Simulation summary

* elementary step SiH4* + Cl* ⟶ SiH3* + HCl* on Cl-precovered Rh(111) at 6.0 Cl per nm², surface cell area 1.01 nm²: harmonic transition-state theory on RPBE//rev-vdW-DF2 (remark: a pose with a barely broken bond is lower; an adsorbed state may be short-lived; it may split as it lands) log10 of the forward rate constant in s⁻¹ (200 °C, per site at unit coverages) 7.7, log10 of the forward rate constant in s⁻¹ (300 °C, per site at unit coverages) 8.7, log10 of the forward rate constant in s⁻¹ (400 °C, per site at unit coverages) 9.5
* gaseous ZrCl2(OiPr), name: dichloro(isopropoxo)zirconium: ωB97X-D3(BJ) Hirshfeld charge on the Zr atom 0.59 e, Hirshfeld charge on each Cl atom -0.24 e, Hirshfeld charge on the isopropoxo ligand -0.12 e, Hirshfeld spin population on the Zr atom 0.96, Hirshfeld spin population on each Cl atom 0.01, Hirshfeld spin population on the isopropoxo ligand 0.01
* rutile TiO2 with 2 Y for Ti and 2 F for O in 8 formula units, lowest arrangement found, stress-free, space group P1: DD-PBE0 on r2SCAN+rVV10 geometries (remark: not checked against measurements; the rutile cell is partly reconstructed) calculated band gap 4.5 eV
* gas-phase reaction Al(iPr-amd)I2 → AlHI2 + CH3CH(CH3)NC(CH3)NC(CH3)CH3, iPr-amd: N,N'-diisopropylacetamidinate: optB88-vdW//PBE0-D3(BJ) (remark: not checked against measurements) reaction enthalpy at 298 K 290.2 kJ/mol
* Al-doped rutile TiO2 with 1 Al replacing Ti and 1 interstitial H per 8 formula units, lowest-energy config. found, fully strained (110) epi film on MoO2, SG P1: DFT-LDA (remark: not checked against measurements) strain energy relative to the stress-free cell 163.2 meV per formula unit, mean in-plane stress (positive if tensile) -5.1 GPa, strain imposed on the film's plane through the basal lattice constant (positive if tensile) 6.06 %, strain imposed on the film's plane through lattice constant c (positive if tensile) -5.34 %
* ferroelectric lithium tantalate, Ti-for-Ta substitution (Ti_Ta): G0W0 from r2SCAN + r2SCAN relaxation energies (remark: less sure for a partly filled d or f shell; the host's gap is unsure; not converged with the cell's size; not checked against measurements) transition level above valence band (+3/+2) 1.43 eV, transition level above valence band (-1/-2) 5.32 eV
* additional La atom in organosilicate glass (SiCOH) containing one CH3 group for every three Si, net charge +1, mean of the cells: HSE06 on r2SCAN geometries (remark: not checked against measurements; the glass is a bond-switching model; a lower path may be missing) barrier to migrate 10 Å from its lowest site 3.17 eV
* monoclinic hafnium oxide, S–N complex (S_O–N_O), charge -1, on the O site with 3 Hf at 2.04 to 2.14 Å and the O site with 4 Hf at 2.14 to 2.25 Å, atom: N with 4 Hf at 2.11 to 2.19 Å and 4 O at 2.55 to 2.71 Å, part of the defect: r2SCAN ΔSCF (remark: such values missed their lab check) core-level N 1s binding-energy shift (relative to N on O's site at charge -1) 0.09 eV, initial-state part of the N 1s shift (relative to N on O's site at charge -1) 0.12 eV, final-state (screening) part of the N 1s shift (relative to N on O's site at charge -1) -0.03 eV